Calculated properties

BaSrMn2O6 [P-6m2]; DFT-PBEsol (remark: not the ground state; doubtful: the cell and its end members may not have kept one structure); mixing enthalpy with respect to P63/mmc BaMnO3 and P63/mmc SrMnO3 11.54 meV per atom